DFT results

[r2SCAN+U+rVV10] tetragonal NiCa2O3Br (P4/nmm): sliding energy barrier = 5.98 meV Å⁻², sliding barrier ΔE_slide (larger value if there are two inequivalent gaps) = 5.98 meV Å⁻²